Q: What does DFT (r2SCAN) give for FeTa2S6 [Cm]?
A: The density is 5.82 g/cm3, the E_hull (compound itself excluded from the hull) is 33 meV per atom and the atomization energy per atom is 5.20 eV/atom.